Ba1 O8 Si2 Sr2 Zn1 [P-3m1] (biaxially strained by -2.25% in the (11-20) plane) was studied in DFT (r2SCAN), where its softest optical mode frequency at q = 0 (negative if unstable) equals 25.84 cm⁻¹, its direction-averaged optical dielectric constant equals 3.286 and its mean long-wavelength refractive index equals 1.813.

Within mBJ, Cl3 Na1 Pb1 [Pm] (remark: doubtful) is found to have a directionally averaged hole effective mass (harmonic mean) of 2.063 m₀.

Within DFT (LDA), AlSiCN [P3m1] is found to have a V/N of 10.2 A^3/atom.

Within DFT (r2SCAN), Co2 Ir1 Si3 [P4/mmm] is found to have a V/N of 11.3 A^3/atom.